First-principles data

| Formula | Space group | System | Method | Result |
|---|---|---|---|---|
| AgIn0.9Al0.1Te2 | I-42d | random alloy | r2SCAN+rVV10 | heat of mixing 0.8 meV atom⁻¹; regular-solution coefficient of the mixing energy 0.034 eV per shared site; density ρ 5.88 g/cc; V/V_Vegard − 1 0.0 % |
| Cr₀.₁₄₃Hf₀.₈₅₇Se₂ | No. 164 | random alloy | r2SCAN+rVV10 | heat of mixing 13.3 meV atom⁻¹; regular-solution coefficient of the mixing energy 0.326 eV per shared site; spin magnetisation per atom 0.13 μB/atom; density ρ 7.21 g/cc; V/V_Vegard − 1 -0.1 % |
| SiSe₀.₅S₁.₅ | No. 72 | random alloy | r2SCAN+rVV10 | heat of mixing 3.2 meV atom⁻¹; regular-solution coefficient of the mixing energy 0.025 eV per shared site; density ρ 2.52 g/cc; V/V_Vegard − 1 0.6 % |
| In0.754Al0.246P | F-43m | random alloy | r2SCAN+rVV10 | heat of mixing 7.4 meV atom⁻¹; regular-solution coefficient of the mixing energy 0.080 eV per shared site; density ρ 4.28 g/cc; V/V_Vegard − 1 -0.3 % |
| LuBiRu₂O₇ | No. 227 | random alloy | DFT (r2SCAN) | heat of mixing 0.7 meV atom⁻¹; regular-solution coefficient of the mixing energy 0.016 eV per shared site; spin magnetisation per atom 0.00 μB/atom; density ρ 8.74 g/cc; V/V_Vegard − 1 0.2 % |
| Zn₀.₂₅Cd₀.₇₅SnAs₂ | No. 122 | random alloy | r2SCAN+rVV10 | heat of mixing 4.5 meV atom⁻¹; regular-solution coefficient of the mixing energy 0.095 eV per shared site; density ρ 5.64 g/cc; V/V_Vegard − 1 0.0 % |
| LaPd2Ga1.5Sb0.5 | P4/nmm | random alloy | DFT (r2SCAN) | heat of mixing -14.0 meV atom⁻¹; regular-solution coefficient of the mixing energy -0.187 eV per shared site; density ρ 8.41 g/cc; V/V_Vegard − 1 0.1 % |
| Ag₀.₅Cu₀.₅GaSe₂ | No. 122 | random alloy | DFT (r2SCAN) | heat of mixing 9.0 meV atom⁻¹; regular-solution coefficient of the mixing energy 0.143 eV per shared site; density ρ 5.58 g/cc; V/V_Vegard − 1 -0.1 % |